First-principles data

LaRu3GeSi (P-6c2) by MACE-MPA-0 (machine-learned potential) (remark: doubtful) -> G_Hill 53.40 GPa, VRH-averaged elastic modulus E 142.9 GPa, C11 211.4 GPa, C12 92.42 GPa, C13 127.6 GPa, C33 217.2 GPa